First-principles data

At the HSE06-D3//r2SCAN+rVV10 level, NH adsorbed on hydroxylated α-cristobalite SiO<sub>2</sub>(101) with 4.9 single Si–OH groups per nm² (coverage 0.61 per nm², reacted: NH2 (with H from the surface, on O)) (remark: the same calculation in r2SCAN+rVV10 missed its lab check; other products may be lower) shows a reactive adsorption energy from the gas (negative if exothermic) of -2.02 eV.

According to rev-vdW-DF2//r2SCAN+rVV10, RuO4 adsorbed on Si(111), with one H on each top Si atom (coverage 0.87 per nm², reacted: split into Ru (on Si), 2 × OH (with H from the surface, on Si) and 2 × O (on Si), 4 Ru-O bonds opened) (remark: not checked against measurements; other products may be lower) has a reactive adsorption energy from the gas (negative if exothermic) of -4.20 eV.